{"formula": "InScAl6N8", "sg": "P3m1", "xc": "evGW0@r2SCAN", "calculated band-gap energy [eV]": 2.81}
{"formula": "monoclinic SrBrI", "sg": "C2/m, No. 12", "xc": "rVV10", "remark": "without LO-TO splitting", "highest phonon wavenumber at q = 0 (without LO–TO splitting) [cm⁻¹]": 152}
{"formula": "orthorhombic YCoAl2", "sg": "Cmcm, No. 63", "case": "[100] axis strained uniaxially by +1.5%", "xc": "r2SCAN", "average volume per atom [Å³ per atom]": 17.7}
{"formula": "rhombohedral RbVCl6", "sg": "R-3, No. 148", "xc": "HSE06", "calculated band-gap energy [eV]": 2.01}